Calculated properties

formula  space group  theory  volume [Å³ per atom]
BiSb  P63/mmc  PET-OMat-S (machine-learned potential)  33.0